Simulation summary

interstitial O at the metastable form of the coincidence interface of C54 TiSi2(001) with N-terminated TiN(111), one solute atom per 1.38 nm², matched at 7:19 surface cells, rotated by 4.2°, TiN strained by -3.1% and -3.6%, with a the shortest axis and c the longest by r²SCAN (remark: not checked against measurements; an idealized interface, with no sites tried inside the TiN; the clean interface may be only metastable; the fracture surfaces are metastable; the host has moments that may be an artifact; the conductor would break within itself first) -> free-surface segregation energy from an interstitial site in bulk TiSi2 (negative if bound), solute on the TiN fracture surface 0.75 eV
interstitial O at the coincidence interface of C54 TiSi2(001) with Ta-terminated WC-type TaN(0001), one solute atom in 1.38 nm², cells matched 7:19 at the surfaces, in-plane twist 4.2°, TaN strains -1.2% and -1.8%, abc setting ordered shortest to longest by r²SCAN (remark: not checked against measurements; an idealized interface, with no sites tried inside the TaN; the host has moments that may be an artifact; the conductor would break within itself first) -> free-surface segregation energy from an interstitial site in bulk TiSi2 (negative if bound), solute on the TaN fracture surface -4.56 eV
interstitial C at the coincidence interface of C54 TiSi2(001) with Ru(0001), 0.79 nm²/solute atom, surface cells 1:3, twist θ = 29.9°, ε(Ru) = 2% and 1.4%, a < b < c by r²SCAN (remark: not checked against measurements; an idealized interface, with no sites tried inside the Ru; the conductor would break within itself first) -> energy to move a solute from an interstitial site in bulk TiSi2 to the TiSi2 fracture surface (negative if bound) -2.31 eV
interstitial C at the coincidence interface of C54 TiSi2(001) with bcc Ta(110), 1.18 nm²/solute atom, surface cells 6:15, twist θ = 10.7°, ε(Ta) = 1.6% and 0.2%, a < b < c by r²SCAN (remark: not checked against measurements; an idealized interface, with no sites tried inside the Ta; the conductor would break within itself first) -> energy to move a solute from an interstitial site in bulk TiSi2 to the TiSi2 fracture surface (negative if bound) -2.26 eV